r²SCAN on HSE06 geometries run on monoclinic ZrO2 (No. 14), strontium incorporated on the zirconium sublattice adjacent to chlorine incorporated on the oxygen sublattice, charge -2, spin 1/2, on the O site with 3 Zr at a mean 2.09 Å, about C1 symmetry, nucleus: O with 4 Zr at 2.14 to 2.30 Å, 3.75 Å from the atom with the most spin finished: e²qQ/h for ¹⁷O = -0.42 MHz, integrated spin magnetization in the atom's Voronoi volume = 0.022 electrons
r²SCAN on HSE06 geometries run on HfO2 (Pca21), La on Hf's site next to Ta on Hf's site, charge -1, spin 1/2, about C1 symmetry, nucleus: O with 1 Ta at 2.13 Å and 3 Hf at 2.14 to 2.23 Å, 2.13 Å from the atom with the most spin (remark: the electron may be partly the host's own) finished: e²qQ/h for ¹⁷O = -1.43 MHz, integrated spin magnetization in the atom's Voronoi volume = 0.035 electrons
r²SCAN on HSE06 geometries run on alpha-Al2O3, hydrogen at an interstitial site adjacent to calcium incorporated on the aluminum sublattice, charge -1, spin 1/2, about C1 symmetry, nucleus: O with 3 Al at 1.81 to 1.93 Å, 1 H at 1.98 Å and 1 Ca at 2.08 Å, 1.98 Å from the atom with the most spin (remark: this charge is never the stable one) finished: e²qQ/h for ¹⁷O = 3.61 MHz, integrated spin magnetization in the atom's Voronoi volume = 0.054 electrons
r²SCAN on HSE06 geometries run on zircon-type HfSiO4, tin incorporated on the hafnium sublattice, charge -1, spin 1/2, about D2d symmetry, nucleus: O with 1 Si at 1.61 Å, 1 Hf at 2.08 Å and 1 Sn at 2.39 Å, 2.39 Å from the atom with the most spin, mean of 4 alike (remark: this charge is never the stable one) finished: e²qQ/h for ¹⁷O = -3.01 MHz, integrated spin magnetization in the atom's Voronoi volume = 0.043 electrons
r²SCAN on HSE06 geometries run on HfZrO4 (No. 7), nitrogen incorporated on the oxygen sublattice adjacent to fluorine incorporated on the oxygen sublattice, polar orthorhombic phase, Hf and Zr in alternate (001) planes, charge +1, spin 1/2, on the O site with 1 Hf and 2 Zr at a mean 2.11 Å and the O site with 2 Hf and 1 Zr at a mean 2.11 Å, about C1 symmetry, nucleus: O with 2 Hf at 2.04 to 2.17 Å and 1 Zr at 2.16 Å, 2.63 Å from the atom with the most spin (remark: this charge is never the stable one) finished: e²qQ/h for ¹⁷O = 1.60 MHz, integrated spin magnetization in the atom's Voronoi volume = 0.052 electrons
r²SCAN on HSE06 geometries run on beta-Ga2O3 (C2/m), Al on Ga's site next to Zn on Ga's site, charge 0, spin 1/2, on the Ga site with 4 O at a mean 1.84 Å and the Ga site with 6 O at a mean 2.00 Å, about C1 symmetry, nucleus: O with 1 Ga at 1.91 Å, 1 Al at 1.96 Å and 1 Zn at 2.03 Å, with the most spin finished: e²qQ/h for ¹⁷O = -7.76 MHz, integrated spin magnetization in the atom's Voronoi volume = 0.615 electrons